First-principles data

| Compound | System | Theory | Remark | Infrared intensity (per cell, summed over both in-plane directions) [km/mol] |
|---|---|---|---|---|
| hydroxylated α-cristobalite SiO2(101) (single silanols, 4.9 OH/nm²) | band of the Si-O stretch of OH bonded to Hf and Si (mixed with the torsion of OH bonded to Si; 2 modes per cell) at the reacting site before the step Hf-O-H* + InMe3 → Hf-O-InMe2* + CH4 (earlier: HfCl4 binds at O-H and loses Cl as HCl, then H2O replaces the grafted group's Cl with OH, releasing HCl (three times)), cell area 1.6 nm² | PBEsol | not checked against measurements; rough, from few k-points | 320 |